r2SCAN run on Ca2Fe6O11(0001) slab (R-3m, #166) finished: surface energy = 0.78 J/m²
r2SCAN+rVV10 run on Hf2S7Sr2(10-1) slab (C2/m, #12) finished: surface energy = 0.49 J/m²